Simulation summary

O-doped wurtzite Al₀.₇₅Sc₀.₂₅N with O on 6.25% of anion sites and charge-compensating vacancies on 2.08% of cation sites, (0001) film at +3% biaxial strain, one quasi-random Al35Sc12N45O3 cell by r²SCAN+rVV10 => mean bond length at Al sites 1.918 Å